First-principles data

Ca2Ga2O5 (#46) by r2SCAN -> optical permittivity ε_opt 3.62, ionic permittivity 9.90, refractive index n 1.90, linear birefringence 0.026, sub-gap reflectivity R 0.097, electronic polarisability 12.1 Å³ per formula unit
Tl2SnS3 (#12) by r²SCAN+rVV10 (remark: without LO-TO splitting) -> highest phonon wavenumber at q = 0 (without LO–TO splitting) 371 cm-1
RbLiS (#129) by r2SCAN -> averaged Rb self-IFC 37 N/m, averaged Li self-IFC 41 N/m, averaged S self-IFC 65 N/m
Mg2PdO4 (#65), hole carriers by r²SCAN + spin-orbit coupling -> thermopower at 300 K for a doping level of 1e+18 cm⁻³ 584 μV K⁻¹, thermopower at 300 K for a doping level of 1e+19 cm⁻³ 387 μV K⁻¹, thermopower at 300 K for a doping level of 1e+20 cm⁻³ 198 μV K⁻¹, thermopower at 300 K for a doping level of 1e+21 cm⁻³ 63 μV K⁻¹
CdZnSeS (R3m), holes by HSE06 + spin-orbit coupling -> peak thermoelectric power factor per relaxation time at 300 K 4.3 ×10¹⁰ W/(m K² s), peak thermoelectric power factor per relaxation time at 600 K 16 ×10¹⁰ W/(m K² s), peak thermoelectric power factor per relaxation time at 900 K 31 ×10¹⁰ W/(m K² s)
BiCu2O4 (I41/a) by r2SCAN -> averaged Bi self-IFC 122 N/m, averaged Cu self-IFC 302 N/m, averaged O self-IFC 171 N/m
triclinic hilgardite (Ca2B5O9Cl·H2O) (#1) by r2SCAN -> heat of formation -2.58 eV atom⁻¹
RuSn2 (#140), at 300 kelvin by r2SCAN -> wavenumber below which vibrational modes carry 50% of the heat current 53 cm-1, wavenumber below which vibrational modes carry 90% of the heat current 134 cm-1